Calculated properties

With DFT-LDA, we obtain for Nb substituting for Hf in HfSiC2 (R3m) (under +2.25% of biaxial strain in the (0001) plane (on the ordered crystal's own axes), 1 in 7) (remark: doubtful: it includes the strain energy of another functional's geometry) a substitution energy of 0.8 eV.

With GGA-PBE, we obtain for FeCo4(001) surface (Immm) (t_film = 6.3 Å) a surface energy per unit area of 2.4 J/m2.

With PET-OMat-S (machine-learned potential), we obtain for GaAl2AsSb2(11-20) surface (P3m1) (t_film = 8.6 Å) a surface energy per unit area of 0.5 J/m2.

Calculations on HfZrCu (I4mm) with r2SCAN+SOC yield a calculated band gap Eg of 0.0 eV.

With GGA-PBE, we obtain for MnCdPI(11-20) surface (P3m1) (t_film = 7.8 Å) (remark: doubtful: the cells may differ in a second way, such as a distortion that only some of them made, so their differences needn't come from the stated change) an average nearest-neighbor distance of 2.473 Å, a slab thickness between the outermost nuclei of 9.303 Å and a shortest interatomic distance d_min of 2.240 Å.

With AM05, we obtain for B2 LuAu an electronic density of states near the Fermi level (within about 0.2 eV) of 0.492 states/eV per atom and an average electron speed at the Fermi level of 7.052 10⁵ m/s.

With MACE-MPA-0+D3(BJ) (machine-learned potential), we obtain for ordered MgSe0.25Te0.75 (P3m1) a volume per atom of 31 A^3/atom.

Calculations on the (001) facet of rammelsbergite (NiAs2) (t_film = 8.9 Å) with GGA-PBEsol yield a surface energy per unit area of 1.2 J/m2.